{"formula": "Cs3HgZn2F9", "sg": "P-3m1", "xc": "r2SCAN", "V/N [A^3/atom]": 16}